monoclinic SrNiP6 [#12] (on the lattice of SrPdP6) was studied in DFT-HSE06, where its calculated band-gap energy equals 0.4 eV.